MgPdSi (P63/mmc)
functional: r2SCAN
formation energy per atom: -0.45 eV atom⁻¹

InTa7O19 (No. 188)
functional: HSE06
cell volume per atom: 12.2 Å3/atom

KLaPdO3 (No. 12)
functional: r2SCAN
formation energy per atom: -2.18 eV atom⁻¹

defect chalcopyrite HgGa2S4
functional: r2SCAN
electronic part of the relative permittivity at the r²SCAN level: 6.06

ordered Mg0.75Zn0.25O (No. 221), P(Mg) center
functional: the study of a defect in HSE06 (with r2SCAN's lattice and size correction)
distance of the deepest charge transition level from the closer band edge, calculated with HSE06: 1.66 eV

Ca3Au2Pb3 (P-62m)
functional: r2SCAN
modulus of rigidity (G): 23 GPa
Young's modulus: 59 GPa

NbBe3 (01-12) surface (No. 166)
functional: r2SCAN
surface energy: 2.71 J/m2

cubic perovskite SrSiO3, Al(Si) center
functional: the study of a defect (r2SCAN, against HSE06's band edges)
defect formation energy at mid-gap under the most favorable growth conditions: -1.55 eV

Na2ZnGeO4 (Pc)
functional: HSE06
calculated band gap: 4.56 eV

Sc2SbS (No. 62)
functional: r2SCAN
cell volume per atom: 22.1 Å3/atom

Ga24Ge5O45(CO3) (P1), no spin
functional: r2SCANh
ρ: 5.62 g/cm^3

cubic SrVO3 (110) surface (No. 221)
functional: r2SCAN
E_vac − E_F: 4.12 eV

α-Ga2O3 (No. 167)
functional: HSE06
calculated band gap: 4.62 eV
experiment: band gap = 5.1 eV (α, corundum)

FeCo8 (I4/mmm), (411) surface
functional: r2SCAN
surface energy: 2.64 J/m2

SrIn2Bi2 (No. 194)
functional: the RPA on formation and cohesion (on r2SCAN's orbitals)
remark: from fcc In
RPA-calculated E_form: -0.43 eV atom⁻¹

Rh3Ge4 (No. 62)
functional: r2SCAN
net magnetic moment μ: 0.00 μ_B/atom